Computed values

At the transition-state theory on rev-vdW-DF2//r²SCAN+rVV10 level, MoO2Cl2 adsorbed on a full inhibitor layer of pinacolborane (bound by HBpin + H* → BC6H12O2* + H2; 2.8 per nm²) on amorphous SiO<sub>2</sub> with 4.1 OH per 100 Å² of surface (1.45 nm² cell, gas at 10 Pa) (remark: not checked against measurements; one patch of a glass that a learned potential made; the reference layer relaxed to a lower form; the slab has a lower form; with estimated vibrations) shows a log10 of the equilibrium fractional coverage by the intact molecule, ignoring reactions (400 °C) of -10.5.